Calculated properties

Crystal & Space group & measured & Theory & Work function [eV] \\
\hline
intermetallic RuRh(011) & Pmma, #51 & - & r2SCAN & 4.94 \\
hcp cadmium(0001) & P6₃/mmc, #194 & Cd (P63/mmc): work function = 4.22 eV (relatively uncertain, contact potential difference) & r2SCAN & 3.90 \\